The reaction LaBr* + Cl* + HBr(g) → LaBr2* + HCl(g) at a top La atom (originally bonded to 8 Cl) on LaCl<sub>3</sub>(10-10) surface (surface unit cell of 1.96 nm²) was studied in RPBE//r²SCAN+rVV10 (remark: not checked against measurements), where its reaction energy of the ligand uptake step equals -0.04 eV. Tungsten as a solute on the (0001) face of hexagonal Ru (ruthenium) (P6<sub>3</sub>/mmc, #194) (W substituting for a surface Ru atom at the foot of the close-packed A step (square microfacet), one per 8.1 Å of step, unreconstructed vicinal (01-19) surface, alternating A and B steps, mean terrace width 10.5 Å) was studied in DFT-PBEsol (remark: converged only to about 0.04 eV), where its work function change relative to the clean surface equals 0.01 eV. Hf<sub>0.5</sub>Zr<sub>0.5</sub>O<sub>2</sub>:Tm (Pca2₁, 12.5% cation-site substitution, 3.12% of O sites vacant for charge balance) (zero stress, one Hf<sub>14</sub>Zr<sub>14</sub>Tm<sub>4</sub>O<sub>62</sub> special quasirandom structure (SQS)) was studied in r²SCAN+rVV10, where its effective coordination of Tm atoms equals 6.7, its average bond distance of Tm to its bonded neighbors equals 2.269 Å, its effective coordination of Hf atoms equals 6.5, its average bond distance of Hf to its bonded neighbors equals 2.121 Å, its effective coordination of Zr atoms equals 6.6 and its average bond distance of Zr to its bonded neighbors equals 2.142 Å. the reaction TaH2(NH2)Cp2* → TaH(NH2)Cp2* + H* on N-terminated ε-TaN(10-11) was studied in optB88-vdW//rev-vdW-DF2 (remark: this method puts whole depositions too far uphill; an adsorbate's ring lies on the surface, and has nearly left its metal), where its reaction energy for separately adsorbed reactants and products equals -0.51 eV. the gas-phase dissociation MnCp(CO)(NCMe) → MnCp(NCMe) + CO (NCMe: acetonitrile) was studied in r²SCAN-D4//ωB97X-D3(BJ) (remark: not checked against measurements; a ground state's spin is unsure), where its D_0 equals 0.84 eV. An Al atom (bonded to O and 2 C, and to F of the surface) of intact adsorbed AlMe2(OiPr) on amorphous Al2O3 with 7.2 F per nm² (coverage 0.90 per nm²) was studied in PBEsol ΔSCF on r²SCAN+rVV10 geometries (remark: its lab check passed, but had no case like this; one small patch, and a learned potential made the glass; the surface is metastable, as it has a lower form; its calibration, in a metal, may not carry over; a bond of the surface opens), where its Al 2p3/2 binding energy (referenced to the vacuum level of the adsorbate-free surface, calibrated to one measured line) equals 79.72 eV. Within rev-vdW-DF2, *SiI<sub>2</sub>OH → *SiIOH + *I on Mo<sub>5</sub>Si<sub>3</sub>(110) (Si-terminated) (remark: this method missed its lab check) is found to have a forward barrier E<sub>a</sub>,fwd, referenced to the adsorbed reactant of 0.29 eV. solid Ag2(thd)2(PEt3)2 (molecular crystal, space group P-1, Z = 2 in the primitive cell) was studied in r²SCAN-D4//rev-vdW-DF2 (remark: the same calculation in rev-vdW-DF2 missed its lab check on differences between like compounds; melting and decomposition are ignored; this method overstates metal-organics' vapor pressures, on average over tenfold; a very soft mode may overstate the entropy and pressure), where its log10 of the vapor pressure in Pa at 25 °C equals -4.7, its log10 of the vapor pressure in Pa at 125 °C equals 1.2, its log10 of the vapor pressure in Pa at 175 °C equals 3.2, its log10 of the vapor pressure in Pa at 225 °C equals 4.7 and its temperature giving 1 Torr saturation vapor pressure over the solid equals 420 K. Si(OH)<sub>2</sub>F-GeH<sub>3</sub>(aq) (pre-attack state, target bond denoted by the dash) was studied in B3LYP-D4/C-PCM, where its d(Si–Ge) for the bond to the leaving group equals 2.380 Å. Within LC-ωPBE-D3(BJ)/SMD//B3LYP-D4, the aqueous cleavage of the Zr-O bond of Zr(OH)3-OZr(OH)3 (a cluster model of ZrO2) by HF2⁻ (2 further explicit waters, etchant at 1 mol/L, a path on which the metal first binds the new group) (remark: this method missed its lab check; includes the metal's uptake of water; the metal may hold too few waters; forms with a further bridge, which can be much lower, were left out) is found to have a ΔG of INT3 vs. separated reactants (bond intact, new ligand other than H2O on the metal, 25 °C) of -143.4 kJ/mol, a TS4 Gibbs energy ΔG referenced to the separate reactants at 25 °C (Zr–O bond rupture) of -83.0 kJ/mol and a Gibbs energy ΔG of the post-reactive complex relative to the reactants at infinite separation (25 °C) of -95.5 kJ/mol. the product complex of the gas-phase reaction Ti(N(CH3)2)4 + Si(NH2)4 → Ti(N(CH3)2)3(NH2) + Si(NH2)3(N(CH3)2) (singlet; second reactant: a molecular model of an amino group; surface modeled: silicon nitride) was studied in ωB97X-D3(BJ), where its r_Ti–N (bond cleaved in the reaction) equals 4.45 Å, its Mayer bond order of the Ti–N bond broken in the reaction equals 0.00, its r_Si–N (bond cleaved in the reaction) equals 3.72 Å, its Mayer bond order of the Si–N bond broken in the reaction equals 0.00, its d(Ti–N) for the bond formed by the reaction equals 1.92 Å and its Ti-N Mayer bond order (bond formed by the reaction) equals 1.03. Within optB88-vdW//rev-vdW-DF2, the reaction Rh(CH2CHCHCH)* → Rh* + CH2CHCHCH* on Rh(100) (remark: this method puts whole depositions too far uphill) is found to have a reaction energy for separately adsorbed reactants and products of -0.11 eV. substitutional nitrogen (N_O) near the interface in an amorphous SiO<sub>2</sub>-on-InGaZnO<sub>4</sub> stack, both layers amorphous (interface 1, depth 0.8 Å into a-InGaZnO<sub>4</sub>, CN(Ga) = 1, CN(In) = 1, CN(Si) = 1) was studied in HISS (remark: one site in one model; includes a wider rearrangement of the stack; the same calculation in HSE06 missed its lab check), where its effective correlation energy U for defect charge q = 0 equals 0.68 eV. Within optB88-vdW//rev-vdW-DF2, Ni(CO)<sub>4</sub>* on NiSi<sub>2</sub>(111) (Si-terminated) with 5.2 H per nm² pre-adsorbed (1.15 nm² surface supercell) (remark: the same calculation in rev-vdW-DF2 missed its lab check on clean surfaces; an adsorbed state may be short-lived) is found to have a ΔE<sub>ads</sub> (negative for stable adsorption) of -0.50 eV and a weakening of adsorption relative to the clean surface (positive if weaker) of 0.00 eV. Within HSE06 ΔSCF on r²SCAN+rVV10 geometries, an N atom (in C12H33HfN4; bonded to H, 2 C and Hf) of reacted Hf(NEtMe)4 (turned into C12H33HfN4 (with H from the slab, on O)) on β-Si<sub>3</sub>N<sub>4</sub>(0001) (6.0 OH/nm², 6.0 NH/nm²) (adsorption density 0.67 nm⁻²) (remark: not checked against measurements; the surface is metastable, as it has a lower form; other products may be lower) is found to have a ΔBE(N 1s) relative to N bonded to 2 C and 1 Hf in Hf(NEtMe)4(g) of 2.79 eV. Within DFT-r2SCAN, hexagonal ZnO (P63mc) in which P substitutes for 1.39% of the Zn (dopant concentration 5.9×10²⁰ cm⁻³) (non-SOC calculation, ordered array of charge-neutral dopants, undoped r2SCAN cell parameters, dopant point group 3m) (remark: the same calculation in HSE06 missed its lab check) is found to have a theoretical Δ(E<sub>C</sub> − E<sub>V</sub>) on doping for the host-like band edges of -0.108 eV. a single magnesium adatom on the (111) surface of TiN with a full monolayer of fluorine where the next nitrogen layer would be (before reaction with the surface) was studied in DFT-PBEsol (remark: the same calculation in r2SCAN+rVV10 missed its lab check; an idealized termination), where its adatom adsorption energy vs. free atom, sign chosen so that positive means bound equals 0.04 eV. Within DFT-r2SCAN, Mg on Ga's site with added H near the interface of Si3N4 on the polar faces of GaN (0.9 Å inside GaN from interface 1, Si<sub>3</sub>N<sub>4</sub>/GaN on the (0001) Ga face) (remark: one site in one model; its depth differs with its charge; not checked against measurements) is found to have a binding energy of H relative to a free H atom (positive if bound), charge state 0 before and after binding of 4.58 eV, a binding energy relative to an isolated H atom (positive if bound) with the Fermi level at the valence band maximum of GaN of 4.58 eV, an energy cost of removing the bound H as a free atom with E<sub>F</sub> at mid-gap of GaN of 3.96 eV and an energy gain on capture of a neutral H atom from vacuum (Fermi level at the GaN conduction-band minimum, positive if exothermic) of 2.78 eV. An added N atom (bonded to 3 Hf at 2.12 to 2.24 Å and 1 In at 2.20 Å; at the interface) at an O vacancy with added N (charge -1; at the interface) in a stack of amorphous HfO2 on amorphous In2O3 was studied in DFT-HSE06 (remark: one small model of the interface), where its ground-state intrinsic atomic orbital (IAO) charge on the nitrogen atom equals -0.94 e. non-crystalline In-Ga oxide of metal composition In:Ga = 3:1 (defect-free) was studied in DFT-r2SCAN (remark: such values missed their lab check; a learned potential made the glass), where its mean size of the quadrupole coupling C_Q of ⁷¹Ga, highest of 8 quenched samples equals 18.3 MHz and its 1σ dispersion of the mean absolute C_Q(⁷¹Ga) over 8 quenched samples equals 1.3 MHz. The band of the O-H stretch of weakly hydrogen-bonded OH bonded to Si (the lower in wavenumber of 2 such; one mode per cell) at the reacting site after the step O-MoOCl3* + H → O-MoOCl2* + HCl (earlier: MoOCl4 binds at O-H and loses Cl as HCl) on (101)-oriented alpha-cristobalite SiO<sub>2</sub> with 4.9 Q3 Si-OH surface sites per nm² (1.6 nm² supercell) was studied in rev-vdW-DF2 (remark: not checked against measurements; the product may have lower forms), where its out-of-plane IR intensity per cell equals 120 km/mol. A complex of a vanadium-for-silicon substitution and an interstitial fluorine atom in 4H-silicon carbide (4H polytype, charge -2, spin 1, on the hexagonal site of Si, about Cs symmetry, nucleus: Si with 4 C at 1.84 to 1.89 Å, 3.08 Å from the atom with the most spin, mean of 3 alike) was studied in r²SCAN on HSE06 geometries, where its ∫(ρ↑ − ρ↓) dV over the atom's Voronoi cell equals 0.013 electrons. Within PBEsol on r²SCAN geometries, a potassium-for-aluminum substitution in cubic RuAl (ruthenium aluminide) (Pm-3m, #221) (remark: not checked against measurements) is found to have a dissolution energy of K with elemental bulk K and Al as reference states of 7.76 eV. An O atom (neighbours Zn at 1.92 Å (which has 4 O), Zn at 2.00 Å (4 O), Ga at 2.04 Å (5 O), Ga at 2.05 Å (5 O); 3.74 Å from the defect) at interstitial H (charge -1; as H on metal; nearest metals Ga at 1.5 Å, Ga at 2.6 Å, Ga at 2.8 Å, Ga at 3.1 Å and Zn at 3.1 Å) in non-crystalline Ga-Zn oxide of metal composition Ga:Zn = 2:1 was studied in HSE06 ΔSCF on r²SCAN geometries (remark: not checked against measurements; a learned potential made the glass; usually not the lowest form at this charge; includes a lasting rearrangement of the glass; without the cell's charged background, about 0.2 eV higher per unit of positive charge), where its O 1s XPS binding energy shift vs. the mean over O atoms in the defect-free film equals -0.27 eV.